Calculated properties

CpH adsorbed on Al/Cu-terminated θ-CuAl2(101); detailed balance with unit sticking on rev-vdW-DF2 (remark: this method missed its lab check on binding energies); desorption rate constant at 200 °C, log10(k/s⁻¹): 11.2; desorption rate constant at 300 °C, log10(k/s⁻¹): 12.3; desorption rate constant at 400 °C, log10(k/s⁻¹): 13.1
Si vacancy with added H near the interface of HfO2/SiO2 on Si(001), at a depth of 3.0 Å in Si, measured from interface 1 between its upper (001) face and SiO2; HSE06 (remark: one site in one model; a nearby site is lower; a lower state of another sort isn't counted; not checked against measurements); binding energy (positive = bound) relative to interstitial H located 6.5 Å into the Si, with the Fermi level at the Si valence band maximum: 1.91 eV; BE vs. interstitial H at depth 6.5 Å in Si (E_F at Si midgap, positive = bound): 2.40 eV
ordered Ga0.75Al0.25P (#215), Hf incorporated on the Ga sublattice, chemically ordered alloy, growth conditions giving the lowest formation energy, Δμ(Hf) = -1.82 eV, Δμ(Ga) = 0 eV with respect to elemental Hf and Ga; r²SCAN with HSE06 band edges (remark: the defect may not keep this charge in a larger cell; not checked against measurements); defect formation energy at the valence band maximum (q = -2): 7.90 eV
4H-SiC, vanadium incorporated on the Si sublattice paired with H in an interstitial position, 4H polytype, charge -2, spin 1, on the quasi-cubic site of Si, about Cs symmetry, nucleus: Si with 4 C at 1.82 to 1.91 Å, 3.08 Å from the atom with the most spin, mean of 2 alike; DD-PBE0 on HSE06 geometries; net unpaired spin inside the atomic Voronoi polyhedron: 0.006 electrons
one fluorine atom introduced into the amorphous Ti42C17N41 structure, mean over cells, migration-limiting transition state of the easiest endless route; r2SCAN (remark: a learned potential made the glass); closest host-atom distance from F: 2.00 Å; number of nearest neighbours of F: 3
gas-phase dissociative ionization e⁻ + TeMe(NEt2) → TeMe⁺ + NEt2 + 2 e⁻; ωB97M-V//ωB97X-D3(BJ) (remark: not checked against measurements); 0 K thermochemical limit for the reaction: 9.99 eV
H3PO4-assisted Si-O hydrolysis step in aqueous etching of SiO2 (modeled by the Si(OH)3-OSi(OSiH3)3 cluster), associative attack at 1 molar etchant, with 3 more water molecules included explicitly; ωB97M-V/SMD//B3LYP-D4 (remark: this method missed its lab check; the change with temperature is unreliable); overall free-energy barrier ΔG‡ (80 °C, largest climb from the reactants or any earlier minimum): 80.8 kJ mol⁻¹; log10 k (Eyring, per bond, k in s⁻¹, 80 °C, 1 M etchant): 0.9; overall free-energy barrier ΔG‡ (160 °C, largest climb from the reactants or any earlier minimum): 99.3 kJ mol⁻¹; log10 k (Eyring, per bond, k in s⁻¹, 160 °C, 1 M etchant): 1.0
the reaction AlH(CH3)2* → AlH(CH3)* + CH3* on Al-terminated Al3Ti(110) precovered with 3.6 CH3CH(CH3)O per nm², 1.4 nm² cell; harmonic transition-state theory on rev-vdW-DF2 (remark: this method missed its lab check on clean surfaces' barriers; the layer rearranges into a higher form than its reference, and a lower one may exist; only an estimate, as no saddle converged; may be too fast, as any rise to the separated fragments isn't counted); log10 of the backward rate constant in site⁻¹ s⁻¹ at 300 °C and unit coverages: 6.3
the reaction Ru(dmpd)2* → Ru(dmpd)* + dmpd* on Ru(0001) precovered with 5.0 O per nm², 1.59 nm² cell, dmpd: 2,4-dimethylpentadienyl; optB88-vdW//rev-vdW-DF2 (remark: the same calculation in rev-vdW-DF2 missed its lab check on clean surfaces' barriers; the clean surface's value is doubtful; the clean surface was searched harder than the layer; DFT didn't follow the whole path; it binds differently on the clean surface); difference in gas-referenced transition-state energy between the covered and clean surfaces (covered − clean): 0.45 eV
orthorhombic Pca2_1 ZrO2 with Y and Gd on 3.12% and 3.12% of the cation sites and compensating V_O on 1.56% of the O sites, σ = 0, single SQS configuration, Zr30YGdO63; r²SCAN+rVV10 (remark: not checked against measurements; 4f levels left out); calculated E_gap (counting any defect levels): 3.7 eV
XeF2 on clean GaN(10-10), adsorbed without dissociation, 1.01/nm²; r²SCAN+rVV10 (remark: at best metastable, as a reacted form is lower in r2SCAN+rVV10); E_def(surface): 0.14 eV; adsorbate deformation energy: 0.30 eV; E_int between the deformed adsorbate and surface: -1.50 eV; E_ads,nl (nonlocal dispersion part of the adsorption energy): -0.25 eV; adsorption-induced change in zero-point energy: 0.00 eV; highest harmonic wavenumber of the adsorbate: 489 cm-1
H interstitial in amorphous In-Ga-Zn-O (In:Ga:Zn = 5:1:3), structure 2, 168 atoms per cell; DD-PBE0 + transition-state theory with r²SCAN prefactors (remark: a learned potential made the glass; the activation energy is too high, to judge by measurements); log10 of the diffusion pre-exponential factor D_0 in cm²/s, charge state +1, 100 to 400 °C: -0.6
Si in-diffusion at Mo(321) (stepped surface), 1.8 Si/nm², surface → subsurface (2.15–4.3 Å), most stable sites; RPBE on rescaled rev-vdW-DF2 geometries (remark: not checked against measurements; a whole plane shifted sideways, so it may depend on the slab's size; a lower route may have been missed; the saddle leads to a state with a displaced host atom); effective barrier for the overall process, ZPE not included: 6.53 eV
sapphire (Al2O3), S incorporated on the O sublattice, charge +1, spin 1/2, about C2 symmetry, nucleus: O with 4 Al at 1.87 to 2.07 Å, 2.69 Å from the atom with the most spin, mean of 2 alike; HSE06 (remark: this charge is never the stable one); isotropic ¹⁷O HFCC: -25.6 MHz; axial component of the ¹⁷O hyperfine tensor, (A∥ − A_iso)/2: -14.0 MHz; ¹⁷O NQCC: 2.16 MHz; EFG asymmetry parameter η: 0.75; net unpaired spin inside the atomic Voronoi polyhedron: 0.084 electrons; integrated s spin density inside the atomic PAW sphere: 0.004 electrons
F occupying the oxygen site in a-InGaZnO4 cooled from the melt at 3 K/ps, O site with Zn–O = 1.98 Å and In–O = 2.15, 2.17, 2.19 Å before defect formation; HSE06 (remark: a learned potential made the glass; not checked against measurements; one site in one model); Fermi level, counted upwards from the conduction band minimum, at which the ion takes two electrons and parts into a neutral O vacancy and a distant ion (charge +1): 0.83 eV
bare monoclinic WO3(001), etch step COF2(g) → COF (on 1 O) + F (on 1 W) (COF2 breaking its C-F bond), 1.08 nm² cell; transition-state theory on HSE06-D3(BJ)//r²SCAN+rVV10 (remark: not checked against measurements); log10 of the reaction rate per free site (s⁻¹) from the gas at 1 Torr and 25 °C: -14.8; log10 of the reaction rate per free site (s⁻¹) from the gas at 1 Torr and 250 °C: -8.3; log10 of the reaction rate per free site (s⁻¹) from the gas at 1 Torr and 600 °C: -4.7; log10 of the first-order rate constant in s⁻¹ for reaction of the adsorbed reactant at 25 °C: -12.8; log10 of the first-order rate constant in s⁻¹ for reaction of the adsorbed reactant at 250 °C: -2.3; log10 of the first-order rate constant in s⁻¹ for reaction of the adsorbed reactant at 600 °C: 3.4